Compound  Space group  System  Theory  Result
monoclinic V2In3  C2/m  -  DFT-r2SCAN  density of states within about 0.2 eV of the Fermi energy 0.516 states/eV per atom
rhombohedral Ti2BTe  R-3m  -  SCAN  density of states within about 0.2 eV of the Fermi energy 0.591 states/eV per atom; ⟨vF⟩ 3.607 10⁵ m/s
cubic Sr3ZnO  Pm-3m  on the lattice of Ca3ZnO  SCAN  density of states within about 0.2 eV of the Fermi energy 0.822 states/eV per atom
tetragonal NbRh  P4/mmm  +1.6% biaxial strain in the (100) plane  DFT-PBEsol  density of states within about 0.2 eV of the Fermi energy 0.840 states/eV per atom; ⟨vF⟩ 6.042 10⁵ m/s; energy relative to the unstrained structure 10.42 meV per atom; average in-plane stress (tensile positive) 6.867 GPa
trigonal Fe2Co3Ge  P-3m1  -  DFT (LDA)  density of states within about 0.2 eV of the Fermi energy 0.788 states/eV per atom; spin polarization near EF -54.39 %; highest spin moment of any atom 2.949 μ_B
rhombohedral Hf2CdC  R3m  -  HSE03  density of states within about 0.2 eV of the Fermi energy 0.440 states/eV per atom; ⟨vF⟩ 4.467 10⁵ m/s
cubic ScPdAuSn  F-43m  on the lattice of ScPdCuSn  WC  density of states within about 0.2 eV of the Fermi energy 0.389 states/eV per atom; ⟨vF⟩ 6.378 10⁵ m/s
cubic PtPb2  Fm-3m  -  rMS-RPBEl  density of states within about 0.2 eV of the Fermi energy 0.468 states/eV per atom; ⟨vF⟩ 8.916 10⁵ m/s